- a-SiO2 with an OH site density of 4.1 sites/nm², reaction [C2H3O2]* + Ru(dmbd)(CO)3 → [C2H3O2]Ru(dmbd)(CO)2* + CO (Ru(dmbd)(CO)3 = tricarbonyl(2,3-dimethylbutadiene)ruthenium) at a full inhibitor layer of acetic acid (bound by AcOH + OH* → C2H3O2* + H2O; 3.4 per nm²), 10 Pa gas pressure, 1.45 nm² cell: transition-state theory on optB88-vdW//r²SCAN+rVV10 (remark: not checked against measurements; one patch of a glass that a learned potential made; the slab has a lower form; with estimated vibrations) k_B T² d ln k_des/dT for the gaseous product at 250 °C 0.23 eV, common logarithm of k_des in s⁻¹ for the volatile product at 250 °C 10.4